Q: What does r²SCAN give for interstitial As in MgZn3Se4 (P-43m) (an ordered alloy)?
A: The Bader charge on As for defect charge state q = +1 is 0.04 e, the Bader charge on As for defect charge state q = 0 is -0.32 e and the Bader charge on As for defect charge state q = -1 is -0.68 e.